TaSb3O8 [P1] by r2SCAN shifted to the HSE06 gap → energy at which direct absorption first reaches 1 per micrometre 3.92 eV, calculated offset of the absorption onset above the band gap 0.65 eV, energy at which direct absorption first reaches 10 per micrometre 4.33 eV, absorption coefficient at 589 nm from direct transitions 0.00 per μm, ideal solar cell efficiency η (thickness L = 0.5 μm, direct absorption) 0.6 %
Cs3RbAu2P2 [Pm] by r2SCAN+rVV10 → 44 component of the elastic stiffness tensor in Voigt notation 10.8 GPa, 55 component of the elastic stiffness tensor in Voigt notation 15.2 GPa, 66 component of the elastic stiffness tensor in Voigt notation 9.0 GPa, 15 component of the elastic stiffness tensor in Voigt notation -5.0 GPa, 25 component of the elastic stiffness tensor in Voigt notation 6.8 GPa, 35 component of the elastic stiffness tensor in Voigt notation 0.3 GPa
Zn16Al13 [I-43m] by r²SCAN → Re εr at 633 nm wavelength -52, ε2 at 633 nm 29
Mn4P6N12S [I-43m] by r²SCAN → electric field gradient Vzz at N 5.40 ×10²¹ V/m², EFG asymmetry (N) 0.80, magnitude of the N quadrupole coupling constant 2.67 MHz, maximum nitrogen nuclear quadrupole resonance (NQR) frequency 2.54 MHz, electric field gradient Vzz at S 0.157 ×10²¹ V/m², EFG asymmetry (S) 0.00
Pb5InBr11 [C2/m] by r2SCAN+rVV10 → ⟨q_Bader⟩(Pb) 1.20 e, ⟨q_Bader⟩(In) 0.79 e, ⟨q_Bader⟩(Br) -0.62 e
Ag2GaSbSe4 [I-4] by r2SCAN+rVV10 → dE_g/dP -5.9 meV/GPa, calculated volumetric deformation potential of the energy gap 0.31 eV, calculated V(∂Eg^dir/∂V) 1.45 eV, modulus of hydrostatic compression 52.9 GPa
SrZrGeO5 [C2/c] by r²SCAN → energy offset between the first and second valence bands 0.09 eV
K2TiGeS5 [Cmc2_1] by r2SCAN+rVV10 → ΔHf -1.2 eV atom⁻¹
Y2TaPt3Si4 [P-4m2] by r²SCAN → Re εr at 633 nm wavelength 0.62, ε2 at 633 nm 22
TaV3C [Pnma] by r²SCAN → reflectance at 450 nm 51 %, reflectance at 550 nm 53 %, reflectance at 633 nm 56 %, reflectance at 650 nm 57 %
Sr8Sn2Si [C2/m] by r²SCAN → 44 component of the elastic stiffness tensor in Voigt notation 21.2 GPa, 55 component of the elastic stiffness tensor in Voigt notation 9.2 GPa, 66 component of the elastic stiffness tensor in Voigt notation 21.0 GPa, 15 component of the elastic stiffness tensor in Voigt notation -4.3 GPa, 25 component of the elastic stiffness tensor in Voigt notation 0.9 GPa, 35 component of the elastic stiffness tensor in Voigt notation -2.2 GPa
ScCo2Si4 [Pnma] by r²SCAN → interband contribution to ε2 at 3 eV 17, interband contribution to ε2 at 5 eV 12
Ir2AuB2 [I4/mmm] by r²SCAN → Fermi-level DOS including spin-orbit effects 0.27 per eV per atom
EuBi2O4Cl [P4/mmm], 151Eu Mössbauer spectrum by r²SCAN → Eu isomer shift relative to EuF3 1.5 mm/s
Sc4O5 [I4/m] by r²SCAN → Sc-3d N(EF) per eV per Sc atom 0.66, O-2p N(EF) per eV per O atom 0.047
SrCuGa [P213] by r²SCAN → Sr-4d N(EF) per eV per Sr atom 0.27, Cu-3d N(EF) per eV per Cu atom 0.046, Ga-4s N(EF) per eV per Ga atom 0.020, Ga-4p N(EF) per eV per Ga atom 0.32
YCu3O4 [Pm-3n] by r2SCAN+U → calculated band gap Eg of the nonmetallic spin channel 1.15 eV
Sc3PdCu2 [P-3m1] by r²SCAN → 11 component of the elastic stiffness tensor in Voigt notation 161 GPa, 12 component of the elastic stiffness tensor in Voigt notation 77.6 GPa, 13 component of the elastic stiffness tensor in Voigt notation 73.9 GPa, 33 component of the elastic stiffness tensor in Voigt notation 164 GPa, 44 component of the elastic stiffness tensor in Voigt notation 38.0 GPa, 14 component of the elastic stiffness tensor in Voigt notation -5.1 GPa
IrZn2Si [P6_3/mmc] by r²SCAN → cell volume per atom 15 Å^3/atom
Sr2AgAl7 [P4mm] by r²SCAN → calculated energy gap 0.0 eV
Ce4CI2Br3 [C2/m] by r2SCAN+U → dNN(Ce–C) 2.56 angstrom, dNN(Ce–Br) 3.01 angstrom, dNN(Ce–I) 3.24 angstrom
Sr2Pt4AgGa3 [P-4m2] by r²SCAN → interband contribution to ε2 at 0.5 eV 93, interband contribution to ε2 at 0.75 eV 53, interband contribution to ε2 at 1 eV 40, interband contribution to ε2 at 1.25 eV 33, interband contribution to ε2 at 1.5 eV 23, interband contribution to ε2 at 2 eV 13
Sr2CaPd3As4 [P-4m2] by r²SCAN → D_calc 6.34 g cm⁻³
plutonium(III) orthophosphate (PuPO4) [P2_1/c] by r²SCAN → cell volume per atom 12 Å^3/atom
CuZn8 [I4/mmm] by r²SCAN → hyperbolic spectral bandwidth Δ(ħω) 0.00 eV, average imaginary part of the interband relative permittivity (800–2500 nm) 46
NaUZrSe4 [Imma] by r2SCAN+rVV10 → ΔHf -1.5 eV atom⁻¹
Na2Hf2SnSe6 [C2/m] by r2SCAN+rVV10 → electric field gradient Vzz at Na -0.156 ×10²¹ V/m², EFG asymmetry (Na) 0.13, magnitude of the Na quadrupole coupling constant 0.393 MHz, maximum sodium nuclear quadrupole resonance (NQR) frequency 0.197 MHz, electric field gradient Vzz at Hf 1.36 ×10²¹ V/m², EFG asymmetry (Hf) 0.59
CuSeO4·5H2O [P-1] by r2SCAN+rVV10 shifted to the HSE06 gap → zero-frequency electronic refractive index 1.55, ion-clamped dielectric constant 2.41, index of refraction at 589 nm 1.56, double refraction at long wavelengths 0.017, birefringence at 589 nm 0.018, V-number 74 [measured: refractive index = 1.565 (triclinic, at 589 nm)]
NaP5 [Pnma] by r²SCAN → average electron effective mass 0.62 m_e
Fe2IrPd2Pt2 [C2/m] by r²SCAN → ⟨q_Bader⟩(Fe) 0.85 e, ⟨q_Bader⟩(Ir) -0.53 e, ⟨q_Bader⟩(Pd) -0.19 e, ⟨q_Bader⟩(Pt) -0.40 e
LiCeCd6 [P4/mmm] by r²SCAN → product of resistivity and electron mean free path along the least favourable axis 23.5 ×10⁻¹⁶ Ω m²
V15MoFe4 [P4/mmm] by r²SCAN → Drude plasma energy ħΩ_p 4.32 eV, rms band velocity at the Fermi level 3.23 ×10⁵ m/s, resistivity–mean free path product (ρλ) 9.98 ×10⁻¹⁶ Ω m², minimum plasma frequency 3.68 eV, maximum Drude plasma frequency 4.61 eV, ρ × λ (best axis) 8.96 ×10⁻¹⁶ Ω m²